crystal & symmetry & theory & modulus of elasticity in shear [GPa] & modulus of elasticity [GPa] & experimental value \\
\hline
ferrous chromite (FeCr2O4) & I4_1/amd, tetragonal & r²SCAN+U & 72 & 191 & FeCr2O4 (chromite, spinel, Fd-3m): shear modulus = 104.9 GPa (single crystal, 298 K) \\
lithium hexafluorophosphate (LiPF6) & R-3, rhombohedral & r²SCAN+rVV10 & 26 & 61 & - \\
Al2Si4Ta3 & C2, monoclinic & r2SCAN & 132 & 317 & - \\
tripotassium arsenide (K3As) & P6_3/mmc, hexagonal & r²SCAN+rVV10 & 8 & 20 & - \\
Ba3Ga4 & Immm, orthorhombic & r2SCAN & 14 & 36 & - \\
CdCu2Se3SnTe & Cm, monoclinic & r²SCAN+rVV10 & 21 & 56.2 & - \\
Cr4LaMn3O12 & Im-3, cubic & r²SCAN+U & 114 & 290 & - \\
F5SbSr & Pbcm, orthorhombic & r2SCAN & 21 & 55 & - \\
zinc orthosilicate (Zn2SiO4) & I-42d, tetragonal & r2SCAN & 47 & 127 & - \\
Ni2Sc3Zn3 & Cmcm, orthorhombic & r2SCAN & 20 & 55 & - \\
monoclinic perovskite bismuth scandium oxide & - & r²SCAN+rVV10 & 64 & 160 & - \\
CuLiTe & F-43m, cubic & r2SCAN & 34 & 86 & - \\
Gd4Te7 & P-42m, tetragonal & r2SCAN & 32 & 80 & - \\
CoEu2Ge4Ru3 & P-4m2, tetragonal & r2SCAN & 61 & 152 & - \\
SrCa3Pt & Cmmm & r2SCAN & 12 & 30 & - \\
Se6Ta2Zr & C2/m, monoclinic & r²SCAN+rVV10 & 28 & 68 & - \\